Compound  Symmetry  Theory  Cell volume per atom [Å³ per atom]
Sn2CaSe3  P-3m1  TPSS  27.5
SnInPd  Cmmm  GGA-PBEsol  21.2